formula & space group & system & method & remark & formation energy E_f [eV] \\
\hline
wurtzite boron phosphide & - & neutral Cu interstitial defect (Cu_{i}), in the phosphorus-rich limit, using a cell of 36 atoms & PBE+D3(BJ) & doubtful: it includes the strain energy of another functional's geometry & 4.63 \\
ordered Hf0.5Ti0.5N & P-6m2 & neutral N vacancy (VN), 36-atom cell, μi = μi(pure element) & PET-OMat-S (machine-learned potential) & - & 3.22 \\
thallium indium nitride (TlInN2) & P3m1 & neutral interstitial N (N_{i}), 32-atom cell, μi = μi(pure element) & PBEsol & - & 3.02 \\
scheelite zirconium germanate & - & neutral Zr vacancy (VZr), 24-atom cell, μi = μi(pure element) & r2SCAN & doubtful: it includes the strain energy of another functional's geometry & 18.10 \\
SnGeSb4Te8 & C2/m & neutral Sb vacancy (site 2 of 2), 42-atom cell, from the pure elements & rVV10 & doubtful & 1.45 \\
Ge2SiN4 & Pm & neutral N vacancy (site 6 of 8), 28-atom cell, from the pure elements & r2SCAN+D3(BJ) & doubtful: it includes the strain energy of another functional's geometry & 3.00 \\
Cu2NF & P-4m2 & neutral Cu vacancy, 32-atom cell, from the pure elements & LDA & doubtful: it includes the strain energy of another functional's geometry & 1.58 \\
Li3Bi & P63/mmc & neutral Bi vacancy, 24-atom cell, Li-rich & PBEsol & - & 0.72 \\
half-Heusler yttrium platinum bismuthide & - & neutral Bi vacancy (VBi), 24-atom cell, μi = μi(pure element) & r2SCAN & - & 3.34 \\
Si4CGe3 & Amm2 & neutral F interstitial defect (F_{i}), 32-atom cell, μi = μi(pure element) & PET-MAD-S 1.6 (machine-learned potential) & - & -3.72 \\
TiSi4C5 & R3m & neutral C vacancy (site 5 of 5), 40-atom cell, from the pure elements & PET-MAD-S 1.6 (machine-learned potential) & - & 3.89 \\
chalcopyrite-type zinc germanium phosphide & - & neutral P-on-Ge antisite defect (PGe), 32-atom cell, μi = μi(pure element) & PBE+D3(BJ) & doubtful: it includes the strain energy of another functional's geometry & 1.35 \\